Calculated properties

## SrCaCd<sub>4</sub>P<sub>4</sub> (C2/m, monoclinic)
PBEsol results
E<sub>form</sub>: -0.6 eV/atom